First-principles data

RPBE predicts that a single Ru adatom on Ru(0001) with Ta in a quarter of its top layer (remark: the same calculation in r2SCAN+rVV10 missed its lab check on metal adatoms; functionals disagree on its spin; the added element's arrangement is assumed) has an E$_{b}$ of the adatom relative to the free atom (negative = bound) of -5.069 eV. PBEsol predicts that a single Mo adatom on W(110) with Cr in a quarter of its top layer (remark: the same calculation in r2SCAN+rVV10 missed its lab check on metal adatoms; the added element's arrangement is assumed) has an E$_{b}$ of the adatom relative to the free atom (negative = bound) of -6.654 eV. PBEsol predicts that a single Cu adatom on Cu(110) under 1.5% of biaxial tension (remark: the same calculation in r2SCAN+rVV10 missed its lab check on metal adatoms) has an E$_{b}$ of the adatom relative to the free atom (negative = bound) of -3.714 eV. r2SCAN+rVV10 gives a single Mo adatom on a bilayer of Ag adopting the in-plane lattice of Mo(110) (remark: this method missed its lab check on metal adatoms; the added element's arrangement is assumed) an E$_{b}$ of the adatom relative to the free atom (negative = bound) of -2.146 eV.